First-principles data

Q: What does rev-vdW-DF2 give for an ordered monolayer of the carboxylic acid C12H22O2 (R-COOH → RCOO* + H*, R = undec-10-enyl, H* on a surface anion) on bare monoclinic ZrO2(-111) (2.25 molecules per nm², 1 per cell) (remark: this kind of calculation missed its lab check; such changes were mostly too negative)?
A: The surface-dipole contribution to the work function change on coating (vacuum-level step, no band bending) is -1.13 eV.

Q: What does rev-vdW-DF2 give for an ordered monolayer of the silanetriol C6H8O3Si (O-H* + R-Si(OH)3 → O-Si(OH)2R* + H2O, R = phenyl) on hydroxylated rutile SnO2(110), with 4.7 terminal OH and 4.7 bridging OH per nm² (packing density 4.66 molecules/nm², 2 per supercell) (remark: this kind of calculation missed its lab check; sensitive to the slab's thickness; such changes were mostly too negative; the silanes aren't cross-linked; includes a rearrangement of the surface; may be far off, as the layer closes the slab's gap)?
A: The surface-dipole contribution to the work function change on coating (vacuum-level step, no band bending) is -0.63 eV.

Q: What does rev-vdW-DF2 give for an ordered monolayer of the phosphonic acid C8H19O3P (R-PO(OH)2 → RPO3H* + ½ H2, R = octyl) on pristine ZrN(100) (packing density 3.18 molecules/nm², 1 per supercell) (remark: this kind of calculation missed its lab check; such changes were mostly too negative)?
A: The work function shift ΔΦ on coating is 0.17 eV.

Q: What does r2SCAN+rVV10 on rev-vdW-DF2 geometries give for an ordered monolayer of the amine C8H19N (R-NH2 → RNH2*, R = octyl) on pristine RuAl(110) (packing density 5.32 molecules/nm², 2 per supercell) (remark: this kind of calculation missed its lab check; r2SCAN+rVV10's magnetism here may be an artefact; such changes were mostly too negative; its size may be too small, as electrons may leak into the layer)?
A: The work function shift ΔΦ on coating is -3.25 eV.

Q: What does r2SCAN+rVV10 on rev-vdW-DF2 geometries give for an ordered monolayer of the amine C18H39N (R-NH2 → RNH2*, R = octadecyl) on pristine RuO2(110) (packing density 5.1 molecules/nm², 2 per supercell) (remark: this kind of calculation missed its lab check; r2SCAN+rVV10's magnetism here may be an artefact; such changes were mostly too negative; without spin, though the layer may be magnetic)?
A: The work function shift ΔΦ on coating is -2.23 eV.

Task: estimate the rev-vdW-DF2 result for an ordered monolayer of the phosphonic acid C12H24F3O3P (R-PO(OH)2 → RPO3H* + ½ H2, R = 12,12,12-trifluorododecyl) on bare Cu(100) (3.94 molecules per nm², 1 per cell) (remark: this kind of calculation missed its lab check; such changes were mostly too negative).
Answer: work function shift ΔΦ on coating -0.03 eV

Task: estimate the optB88-vdW on rev-vdW-DF2 geometries result for an ordered monolayer of the carboxylic acid C7HF5O2 (R-COOH → RCOO* + H*, R = pentafluorophenyl, H* on a surface anion) on adsorbate-free wurtzite-structure ZnO(10-10) (packing density 3.98 molecules/nm², 2 per supercell) (remark: this kind of calculation missed its lab check; such changes were mostly too negative).
Answer: surface-dipole contribution to the work function change on coating (vacuum-level step, no band bending) 0.77 eV

Q: What does optB88-vdW on rev-vdW-DF2 geometries give for an ordered monolayer of the amine C8H19N (R-NH2 → RNH2*, R = octyl) on bare Pt(111) (3.75 molecules per nm², 1 per cell) (remark: this kind of calculation missed its lab check; such changes were mostly too negative; noisy by about 0.05 eV)?
A: The work function shift ΔΦ on coating is -3.15 eV.

Task: estimate the rev-vdW-DF2 result for an ordered monolayer of the carboxylic acid C5H10O2 (R-COOH → RCOO* + H*, R = butyl, H* on a surface anion) on bare tetragonal SrTiO3(001), SrO-ended (packing density 3.3 molecules/nm², 1 per supercell) (remark: this kind of calculation missed its lab check; such changes were mostly too negative).
Answer: surface-dipole contribution to the work function change on coating (vacuum-level step, no band bending) 1.51 eV

Task: estimate the optB88-vdW on rev-vdW-DF2 geometries result for an ordered monolayer of the carboxylic acid C19H38O2 (R-COOH → RCOO* + ½ H2, R = octadecyl) on bare Co(0001) substrate (packing density 4.76 molecules/nm², 1 per supercell) (remark: this kind of calculation missed its lab check; such changes were mostly too negative; noisy by about 0.05 eV).
Answer: work function shift ΔΦ on coating -1.62 eV

Q: What does r2SCAN+rVV10 on rev-vdW-DF2 geometries give for an ordered monolayer of the phosphonic acid C12H27O3P (R-PO(OH)2 → RPO3H* + H*, R = dodecyl, H* on a surface anion) on bare rutile GeO2(110) (2.8 molecules per nm², 1 per cell) (remark: this kind of calculation missed its lab check; sensitive to the slab's thickness; such changes were mostly too negative)?
A: The surface-dipole contribution to the work function change on coating (vacuum-level step, no band bending) is -2.44 eV.

Task: estimate the optB88-vdW on rev-vdW-DF2 geometries result for an ordered monolayer of the carboxylic acid C13H10O2 (R-COOH → RCOO* + H*, R = biphenyl-4-yl, H* on a surface anion) on pristine GaN(10-10) (packing density 4.06 molecules/nm², 2 per supercell) (remark: this kind of calculation missed its lab check; such changes were mostly too negative).
Answer: surface-dipole contribution to the work function change on coating (vacuum-level step, no band bending) -1.32 eV

Task: estimate the optB88-vdW on rev-vdW-DF2 geometries result for an ordered monolayer of the amine C18H39N (R-NH2 → RNH2*, R = octadecyl) on bare Au(111) substrate (packing density 4.58 molecules/nm², 1 per supercell) (remark: this kind of calculation missed its lab check; such changes were mostly too negative; noisy by about 0.05 eV; without the herringbone reconstruction).
Answer: work function shift ΔΦ on coating -2.64 eV

Task: estimate the optB88-vdW on rev-vdW-DF2 geometries result for an ordered monolayer of the aminosilane C11H19NSi (O-H* + R-SiMe2(NMe2) → O-SiMe2R* + HNMe2, R = benzyl) on SiO2(0001) (α-quartz, 9.7 geminal SiOH/nm²) (packing density 2.44 molecules/nm², 2 per supercell) (remark: this kind of calculation missed its lab check; such changes were mostly too negative).
Answer: surface-dipole contribution to the work function change on coating (vacuum-level step, no band bending) -0.72 eV

Task: estimate the r2SCAN+rVV10 on rev-vdW-DF2 geometries result for an ordered monolayer of C6H6O (R-OH → RO* + H*, R = phenyl, H* on a surface anion) on bare rutile TiO2(110) (5.23 molecules per nm², 2 per cell) (remark: this kind of calculation missed its lab check; sensitive to the slab's thickness; such changes were mostly too negative; not every molecule is bonded to the surface; protons moved, so the layer isn't quite the equation's product).
Answer: surface-dipole contribution to the work function change on coating (vacuum-level step, no band bending) -1.30 eV

Task: estimate the rev-vdW-DF2 result for an ordered monolayer of the amine C18H39N (R-NH2 → RNH2*, R = octadecyl) on bare Ti(0001) substrate (packing density 3.85 molecules/nm², 2 per supercell) (remark: this kind of calculation missed its lab check; r2SCAN+rVV10's magnetism here may be an artefact; such changes were mostly too negative; without spin, though the layer may be magnetic).
Answer: work function shift ΔΦ on coating -2.42 eV

Task: estimate the r2SCAN+rVV10 on rev-vdW-DF2 geometries result for an ordered monolayer of the amine C6H7N (R-NH2 → RNH2*, R = phenyl) on bare Re(0001) substrate (packing density 5.08 molecules/nm², 2 per supercell) (remark: this kind of calculation missed its lab check; such changes were mostly too negative; not every molecule is bonded to the surface).
Answer: work function shift ΔΦ on coating -1.98 eV

Task: estimate the BEEF-vdW on rev-vdW-DF2 geometries result for an ordered monolayer of the thiol C12H10S (R-SH → RS* + ½ H2, R = biphenyl-4-yl) on bare Rh(111) substrate (packing density 4.6 molecules/nm², 2 per supercell) (remark: this kind of calculation missed its lab check; such changes were mostly too negative).
Answer: work function shift ΔΦ on coating -2.07 eV

Task: estimate the r2SCAN+rVV10 on rev-vdW-DF2 geometries result for an ordered monolayer of the phosphonic acid C8H19O3P (R-PO(OH)2 → RPO3* + H2, R = octyl) on bare Ag(111) substrate (packing density 3.97 molecules/nm², 2 per supercell) (remark: this kind of calculation missed its lab check; such changes were mostly too negative).
Answer: work function shift ΔΦ on coating 0.71 eV

Q: What does BEEF-vdW on rev-vdW-DF2 geometries give for an ordered monolayer of the carboxylic acid C13H23F3O2 (R-COOH → RCOO* + ½ H2, R = 12,12,12-trifluorododecyl) on bare W(110) substrate (packing density 4.04 molecules/nm², 2 per supercell) (remark: this kind of calculation missed its lab check; such changes were mostly too negative; a carboxylate has bent over, and binds through its carbon too)?
A: The work function shift ΔΦ on coating is -0.40 eV.

Q: What does BEEF-vdW on rev-vdW-DF2 geometries give for an ordered monolayer of the alkyne C8H6 (R-C≡CH → RCC* + ½ H2, R = phenyl) on bare Ta(110) substrate (packing density 4.35 molecules/nm², 2 per supercell) (remark: this kind of calculation missed its lab check; such changes were mostly too negative)?
A: The work function shift ΔΦ on coating is -0.70 eV.

Task: estimate the BEEF-vdW on rev-vdW-DF2 geometries result for an ordered monolayer of the sulfonic acid C12H26O3S (R-SO3H → RSO3* + H*, R = dodecyl, H* on a surface anion) on bare hexagonal La2O3(0001) (packing density 3.74 molecules/nm², 2 per supercell) (remark: this kind of calculation missed its lab check; such changes were mostly too negative; includes a rearrangement of the surface).
Answer: surface-dipole contribution to the work function change on coating (vacuum-level step, no band bending) -1.00 eV

Q: What does rev-vdW-DF2 give for an ordered monolayer of the phosphonic acid C10H6F17O3P (R-PO(OH)2 → RPO3H* + H*, R = 1H,1H,2H,2H-perfluorodecyl, H* on a surface anion) on pristine AlN(10-10) (packing density 2.59 molecules/nm², 2 per supercell) (remark: this kind of calculation missed its lab check; such changes were mostly too negative; protons moved, so the layer isn't quite the equation's product)?
A: The surface-dipole contribution to the work function change on coating (vacuum-level step, no band bending) is 2.19 eV.

Q: What does rev-vdW-DF2 give for an ordered monolayer of the phosphonic acid C8H19O3P (R-PO(OH)2 → RPO3H* + ½ H2, R = octyl) on bare Nb(110) substrate (packing density 5.21 molecules/nm², 2 per supercell) (remark: this kind of calculation missed its lab check; such changes were mostly too negative)?
A: The work function shift ΔΦ on coating is -2.52 eV.